r2SCAN gives one impact of a neutral 25 eV Ar atom on hydroxylated monoclinic HfO2(001), with 7.6 bridging OH per nm², after adding 7.6 HF per nm² (incident along the normal, aimed at a point 0.1 Å from the highest Hf atom, on a line that passes 0.70 Å from F at the top and 1.99 Å from H at the top, slab at 0 K) (remark: not checked against measurements; a longer run might end differently; one trajectory, not a mean) a ΔE from the pre-impact slab and free projectile to the relaxed slab and everything that left it, at rest of 2.88 eV.

r2SCAN+rVV10 predicts that a gain peak (mostly the Si-O stretch of OH bonded to Si) in the infrared difference spectrum (after less before, reacting groups only, field normal to the surface, 20 cm-1 line width) of the step Mg-O-H* + Hf(NMe2)4 → Mg-O-Hf(NMe2)3* + HNMe2 (earlier: MgCp2 binds at O-H and loses Cp as CpH, then H2O replaces the grafted group's Cp with OH, releasing CpH) on hydroxylated α-cristobalite SiO2(101) (single silanols, 4.9 OH/nm²) (in-plane cell area of 1.6 nm²) (remark: such values missed their lab check in r2SCAN+rVV10; other bonds also changed, which the equation doesn't show; the product may have lower forms) has a wave number (harmonic) of 998 cm^-1.